According to B2GP-PLYP-D3(BJ)//ωB97X-D3(BJ), the gas-phase dissociative ionization e⁻ + LaEt2(OH) → LaEt2 + OH⁺ + 2 e⁻ (remark: not checked against measurements) has a minimum energy thermochemically required for the reaction at 0 K of 18.29 eV.